DFT results

According to PBE, a (10-10) film of ZnO (about 11 Å thick) has a VBM depth below vacuum of 5.8 eV.
According to r2SCAN+D3(BJ)-ATM, hexagonal lanthanum oxide (0001) (12.4-Å-thick slab) has a VBM depth below vacuum of 5.7 eV.
At the HSE03 level, a sheet of WSSe in P3m1, trigonal (1L) (remark: doubtful) shows a VBM depth below vacuum of 6.1 eV.
According to PBE+D3(BJ), a sheet of alpha-tin monoxide (4 monolayers) has a VBM depth below vacuum of 4.2 eV. In the lab, SnO (P4/nmm) shows an ionisation energy of 4.65 eV (film, p-type, measured in air, photoelectron spectroscopy in air).
According to r2SCAN, ordered Sn0.5Ge0.5 (11-20) in P3m1, trigonal (H-capped slab of thickness 8.6 Å) has a VBM depth below vacuum of 4.6 eV.
At the PBE level, ordered GaP0.5Sb0.5 (11-20) in R3m, rhombohedral (6.2-Å-thick slab) shows a VBM depth below vacuum of 4.9 eV.
At the RPBE level, zinc metaphosphate (001) in C2/c, monoclinic (4.7-Å-thick slab) shows a VBM depth below vacuum of 8.0 eV.
At the PBEsol level, the (010) surface of SnSi3 in Fmm2 (9.6 Å film, hydrogen-capped) shows a VBM depth below vacuum of 4.5 eV.